DFT results

formula, system, functional, remark, result
a-SiO2 with 4.1 F/nm², "ligand transfer F* + HI → I* + HF, which hands I to a top Si atom (originally bonded to 3 O and 1 F), 1.45 nm² cell", transition-state theory on ωB97M-V//r²SCAN+rVV10, "r2SCAN+rVV10 missed its lab check on barriers; one patch of a glass that a learned potential made; the surface is metastable, as it has a lower form", "log10 of the rate of crossing the barrier in s⁻¹ (from the gas at 1 Torr, per free site, 150 °C) -19.4; log10 of the rate of crossing the barrier in s⁻¹ (from the gas at 1 Torr, per free site, 250 °C) -15.2; log10 of the rate of crossing the barrier in s⁻¹ (from the gas at 1 Torr, per free site, 350 °C) -12.4; log10 of the rate constant of crossing the barrier in s⁻¹ (from the adsorbed state, 150 °C) -13.3; log10 of the rate constant of crossing the barrier in s⁻¹ (from the adsorbed state, 250 °C) -8.5; log10 of the rate constant of crossing the barrier in s⁻¹ (from the adsorbed state, 350 °C) -5.3"
"H-saturated Si(100)-2×1 (two H per dimer, one on each Si)", "reaction Si-H* + Ge2H6 → Si-GeH3* + GeH4 (ligand exchange on a hydrogen-ended surface; GeH3 = germyl), 1.18 nm² cell", transition-state theory on HSE06-D3(BJ)//r²SCAN+rVV10 with a ωB97M-V cluster correction, not checked against measurements, "log10 of the rate of crossing the barrier in s⁻¹ (from the gas at 1 Torr, per free site, 100 °C) -28.2; log10 of the rate of crossing the barrier in s⁻¹ (from the gas at 1 Torr, per free site, 200 °C) -21.8; log10 of the rate of crossing the barrier in s⁻¹ (from the gas at 1 Torr, per free site, 300 °C) -17.7; log10 of the rate of crossing the barrier in s⁻¹ (from the gas at 1 Torr, per free site, 400 °C) -14.7; log10 of the rate constant of crossing the barrier in s⁻¹ (from the adsorbed state, 100 °C) -23.2; log10 of the rate constant of crossing the barrier in s⁻¹ (from the adsorbed state, 200 °C) -15.5"
H-covered Ge(110), "reaction GeCl4(g) + H* → GeCl3* + HCl(g) (exchange with a surface group; the two bonds swap partners) at a surface Ge atom, 1.36 nm² cell", transition-state theory on HSE06-D3(BJ)//r²SCAN+rVV10, not checked against measurements, "log10 of the rate of crossing the barrier in s⁻¹ (from the gas at 1 Torr, per free site, 300 °C) -13.2; log10 of the rate of crossing the barrier in s⁻¹ (from the gas at 1 Torr, per free site, 400 °C) -10.7; log10 of the rate of crossing the barrier in s⁻¹ (from the gas at 1 Torr, per free site, 500 °C) -8.9; log10 of the rate constant of crossing the barrier in s⁻¹ (from the adsorbed state, 300 °C) -5.6; log10 of the rate constant of crossing the barrier in s⁻¹ (from the adsorbed state, 400 °C) -2.7; log10 of the rate constant of crossing the barrier in s⁻¹ (from the adsorbed state, 500 °C) -0.5"
(10-10)-oriented GaN functionalized with a single NH2 at every surface Ga site and a single H at every surface N site, "reaction NH2* + H2O2 → OOH* + NH3 (surface group's replacement), 0.99 nm² cell", transition-state theory on HSE06-D3(BJ)//r²SCAN+rVV10, not checked against measurements, "log10 of the rate of crossing the barrier in s⁻¹ (from the gas at 1 Torr, per free site, 100 °C) -1.9; log10 of the rate of crossing the barrier in s⁻¹ (from the gas at 1 Torr, per free site, 200 °C) -1.4; log10 of the rate of crossing the barrier in s⁻¹ (from the gas at 1 Torr, per free site, 300 °C) -1.1; log10 of the rate of crossing the barrier in s⁻¹ (from the gas at 1 Torr, per free site, 400 °C) -0.9; log10 of the rate constant of crossing the barrier in s⁻¹ (from the adsorbed state, 100 °C) -0.6; log10 of the rate constant of crossing the barrier in s⁻¹ (from the adsorbed state, 200 °C) 2.1"
Si0.5Ge0.5(100)-2×1 with one Cl saturating the dangling bond of each dimer atom, "etch step H(g) → H (on the site's neighbour Si), with the surface's Ge-Si parted (the first reaction of H• near the Ge-Si back bond of (*Si)2(*SiCl)GeCl), near the site: one Si that starts bonded to Si at 2.34, Ge at 2.39, Ge at 2.40 and Ge at 2.40 Å, 1.22 nm² cell", transition-state theory on RPBE//r²SCAN+rVV10, r2SCAN+rVV10 missed its lab check on barriers; another bond may react more easily; one random arrangement of the alloy; semilocal DFT tends to lower or remove radicals' barriers; the saddle may be that of another motion, "log10 of the rate of crossing the barrier in s⁻¹ (from the gas at 1 Torr, per free site, 25 °C) 2.3; log10 of the rate of crossing the barrier in s⁻¹ (from the gas at 1 Torr, per free site, 250 °C) 3.6; log10 of the rate of crossing the barrier in s⁻¹ (from the gas at 1 Torr, per free site, 600 °C) 4.3"